{"formula": "C₃H₅NO₂S²⁻ in water", "case": "singlet; ligand, in any protonation state: L-cysteinate", "xc": "ωB97M-V/SMD//B3LYP-D4 with no outer waters", "intrinsic atomic orbital charge on the most negative donor atom [e]": -0.82, "intrinsic atomic orbital charge on the most positive H [e]": 0.281}
{"formula": "C₆H₁₈N₄ molecule in water", "case": "singlet; ligand, in any protonation state: triethylenetetramine", "xc": "ωB97M-V/SMD//B3LYP-D4 with no outer waters", "intrinsic atomic orbital charge on the most negative donor atom [e]": -0.72, "intrinsic atomic orbital charge on the most positive H [e]": 0.290}